1. NbTiSr₂O₆ (space group Fm-3m, #225): PBEsol (remark: doubtful: the cell and its end members may not have kept one structure) formation energy referenced to the Pm-3m phases of SrNbO₃ and SrTiO₃ -22.57 meV atom⁻¹